First-principles data

We ran r2SCAN on an H atom (neighbours In at 1.79 Å (which has 5 O); nearest O at 2.85 and 2.90 Å) at an O vacancy holding one H (charge +1; as H on metal; the missing O was bonded to 3 In; nearest metals In at 2.0 Å, In at 2.3 Å, In at 2.5 Å, Zn at 3.6 Å and In at 3.7 Å) in In-Ga-Zn oxide (amorphous, 3:1:2 metal atomic ratio) (remark: such values missed their lab check, which had only other elements; a learned potential made the glass) and found that its quadrupole coupling C_Q of ²H is 0.052 MHz and its field-gradient asymmetry η is 0.07.